Computed values

* Hg3Mg3ZnSe7 (space group R3): PET-OMat-S (machine-learned potential) elastic constant C44 14.20 GPa, highest zone-centre vibration of the computed cell 271.0 cm⁻¹, energy of mixing from Hg3Zn4Se7 and Hg3Mg4Se7 in the R3 structure 1.550 meV/atom, Poisson's ratio (Hill average) 0.335, longitudinal speed of sound in a polycrystal 3.488 km/s, transverse speed of sound in a polycrystal 1.736 km/s
* ordered Ga$_{0.4}$Al$_{0.6}$P$_{0.6}$As$_{0.4}$ (space group R3m): TASK mean electron mass 0.37 m_e